DFT results

Compound & Space group & Case & Theory & Result \\
\hline
Rh$_{7}$Y & Fm-3m & - & DFT-r2SCAN & lattice constant a 7.799 Å \\
CuY$_{2}$Ca (110) surface & P4/mmm & 4.9 Å film & DFT-r2SCAN & mean distance to the nearest neighbour 2.950 Å; distance between the film's outermost nuclei 2.623 Å; shortest distance between two atoms 2.726 Å \\
Hf5N2 & P-1 & Ti substituting for Hf (site 3 of 3), 1 in 20 & r2SCAN+D3(BJ)-ATM+SOC & density of states within about 0.4 eV of the Fermi level 0.527 states/eV per atom \\
RbKCdO2 & I4mm & (110) surface, 11.3 Å film & DFT-PBEsol & theoretical smallest direct gap 1.804 eV \\